Within HISS, Sc on Si's site in 3C-SiC (F-43m) (net spin 0 μB at charge +1 and 1 μB at charge 0) (remark: the spin is unsure; may be a broken-symmetry spin state; such values missed their lab check) is found to have an emission FWHM at 0 K for electron capture in charge state +1 of 0.43 eV.